Within r2SCAN molecular dynamics, the recoil ejection of CuO from the surface of initially bare Cu(111), then modified (added O: 4.6 per nm²) (kick along the outward normal to the group CuO as a whole with ligands that it shared with its neighbours, which has 9 Cu-Cu and 2 O-Cu bonds to the surface and whose Cu lies 1.10 Å below the highest atom, 0.66 nm² cell at 0 K, one trajectory after a recoil of 7.869 eV) is found to have a vertical displacement of CuO at 128.42 fs of 3.52 Å and a vertical displacement of CuO at 180.31 fs of 4.02 Å.